Within DFT (r2SCAN), Y2CuIn8 (P4/mmm, tetragonal) (remark: metallic, and in good metals electrons carry most of the heat) is found to have a bulk-to-shear modulus ratio of 2.67, a longitudinal wave velocity of 3.55 km s⁻¹, a transverse wave speed cT of 1.78 km s⁻¹, a mean sound velocity vm of 1.99 km s⁻¹, a Debye temperature of 207 K and a theoretical minimum κL of 0.48 W/m-K.
arsenic triiodide (R-3, rhombohedral) was studied in r2SCAN+rVV10, where its bulk-to-shear modulus ratio equals 1.02, its longitudinal wave velocity equals 2.06 km s⁻¹, its transverse wave speed cT equals 1.34 km s⁻¹, its mean sound velocity vm equals 1.47 km s⁻¹, its Debye temperature equals 131 K and its theoretical minimum κL equals 0.23 W/m-K.
Sr3Mn2O6 (I4/mmm, tetragonal) was studied in r2SCAN+U, where its bulk-to-shear modulus ratio equals 1.62, its longitudinal wave velocity equals 6.65 km s⁻¹, its transverse wave speed cT equals 3.87 km s⁻¹, its mean sound velocity vm equals 4.30 km s⁻¹, its Debye temperature equals 538 K and its theoretical minimum κL equals 1.4 W/m-K.
Within DFT (r2SCAN), SrAu2 (P6/mmm) (remark: metallic, and in good metals electrons carry most of the heat) is found to have a bulk-to-shear modulus ratio of 3.21, a longitudinal wave velocity of 2.81 km s⁻¹, a transverse wave speed cT of 1.32 km s⁻¹, a mean sound velocity vm of 1.49 km s⁻¹, a Debye temperature of 150 K and a theoretical minimum κL of 0.35 W/m-K.
HfTi2NiPd3As4 (Pm, monoclinic) was studied in DFT (r2SCAN) (remark: metallic, and in good metals electrons carry most of the heat), where its bulk-to-shear modulus ratio equals 2.38, its longitudinal wave velocity equals 5.04 km s⁻¹, its transverse wave speed cT equals 2.61 km s⁻¹, its mean sound velocity vm equals 2.92 km s⁻¹, its Debye temperature equals 341 K and its theoretical minimum κL equals 0.88 W/m-K.
Within DFT (r2SCAN), PtSnSe (P2_13, cubic) is found to have a bulk-to-shear modulus ratio of 1.90, a longitudinal wave velocity of 4.37 km s⁻¹, a transverse wave speed cT of 2.43 km s⁻¹, a mean sound velocity vm of 2.71 km s⁻¹, a Debye temperature of 292 K and a theoretical minimum κL of 0.67 W/m-K.
C11H14ClN3O2S (P-1, triclinic) was studied in r2SCAN+rVV10, where its bulk-to-shear modulus ratio equals 2.29, its longitudinal wave velocity equals 3.67 km s⁻¹, its transverse wave speed cT equals 1.93 km s⁻¹, its mean sound velocity vm equals 2.15 km s⁻¹, its Debye temperature equals 301 K and its theoretical minimum κL equals 0.92 W/m-K.
Within DFT (r2SCAN), Pd6Ag5Bi (Immm, orthorhombic) (remark: metallic, and in good metals electrons carry most of the heat) is found to have a bulk-to-shear modulus ratio of 3.52, a longitudinal wave velocity of 3.96 km s⁻¹, a transverse wave speed cT of 1.80 km s⁻¹, a mean sound velocity vm of 2.03 km s⁻¹, a Debye temperature of 236 K and a theoretical minimum κL of 0.64 W/m-K.